Computed values

r2SCAN ΔSCF on r2SCAN+rVV10 geometries run on (2×2)-O/Ru(0001) (0.25 ML, hcp hollow), O atom (bonded to C, and to 2 Ru of the surface; accepting an H bond from O) of intact adsorbed hexafluoroacetylacetone (enol), adsorption density 0.99 nm⁻² (remark: its lab check passed, but had no case like this) finished: BE(O 1s) relative to the Fermi edge with single-line experimental calibration = 530.82 eV
r2SCAN+rVV10 run on m-HfO₂(1̄11)-supported Fe_3 cluster (bare support), lowest-energy isomer identified, without surface reaction (remark: this method missed its lab check; rests on an intact structure that is metastable against reacting with the surface) finished: energy gain per atom on clustering of isolated adatoms (positive if clustering is favourable) = 0.81 eV, detachment energy of one atom to an isolated adatom = 1.39 eV